Calculated properties

Within r2SCAN+rVV10 shifted to the HSE06 gap, tetragonal Tl2TeBr6 (P4/mnc) is found to have a refractive index in the long-wavelength limit of 2.44, an electronic dielectric constant of 5.94, a n(589 nm) of 2.68, a long-wavelength refractive-index anisotropy of 0.010, a birefringence (λ = 589 nm) of 0.011 and a reciprocal dispersive power of 6.1.